First-principles data

compound & symmetry & functional & result \\
\hline
BaSrScTiO6 & F-43m, cubic & SevenNet-0 (machine-learned potential) & aggregate compressional wave velocity VP 6.857 km/s; aggregate shear-wave velocity VS 3.696 km/s; θD^el 515.2 K \\
MnFe11Pt4Pd2Ni2 & I4mm, tetragonal & PET-OMat-S (machine-learned potential) & E_form -0.07 eV atom⁻¹ \\